First-principles data

* BaNi2Ge (barium nickel germanide) [Pmmn]: r2SCAN shear modulus 25 GPa, Young's modulus 66 GPa
* LiCrS2 [P63mc]: r2SCAN shear modulus 44 GPa, Young's modulus 108 GPa
* AlSc2LaBa2O8 [Pmc2_1]: r2SCAN shear modulus 66 GPa, Young's modulus 169 GPa
* Fe8Co2Al9Si (iron cobalt aluminum silicide) [P4/m]: r2SCAN shear modulus 94 GPa, Young's modulus 232 GPa
* YScAl2O6 (yttrium scandium aluminum oxide) [Pmn2_1]: r2SCAN shear modulus 126 GPa, Young's modulus 317 GPa
* AcTlPo2 [R-3m]: r²SCAN+rVV10 shear modulus 16 GPa, Young's modulus 40 GPa
* AlGa5Mo12Ta6B24 [Pmmm]: r2SCAN shear modulus 124.7 GPa, Young's modulus 324 GPa
* ScNb3O6 (scandium niobium oxide) [P-62m]: r2SCAN shear modulus 103 GPa, Young's modulus 259 GPa